{"formula": "Zr₆CoP₂", "sg": "#189", "xc": "DFT-r2SCAN", "mean Bader basin volume (Zr) [Å³]": 16.6, "mean Bader basin volume (Co) [Å³]": 20.2, "mean Bader basin volume (P) [Å³]": 23.4}
{"formula": "Rb2PbP2S6", "sg": "R-3m", "xc": "r2SCAN + SOC", "r2SCAN gap with the coupling [eV]": 0.54}
{"formula": "Ta2VSe2S4", "sg": "R3m", "xc": "r2SCAN+rVV10", "states at Fermi level with spin-orbit coupling [per eV per atom]": 0.39}
{"formula": "Nb2PTe2", "sg": "R-3m", "xc": "r2SCAN+rVV10", "mean interband ε2 from 800 to 2500 nm": 14}
{"formula": "CsPbPdCl₆", "sg": "#5", "xc": "r2SCAN+rVV10", "magnetic moment [μB per atom]": 0.1}
{"formula": "K2B2Se3O10", "sg": "Pnma", "xc": "DFT-r2SCAN", "distance to the next valence band [eV]": 0.00}
{"formula": "Rb₂NiCo₂S₄", "sg": "#69", "xc": "DFT-r2SCAN", "electron mass (along b) [m_e]": 5.0, "electron mass (along a) [m_e]": 5.4, "electron mass (along c) [m_e]": 17}
{"formula": "BaAlCr₂O₈", "sg": "#1", "xc": "r2SCAN+U", "quadrupole coupling size (Al) [MHz]": 0.330, "highest NQR line (Al) [MHz]": 0.095}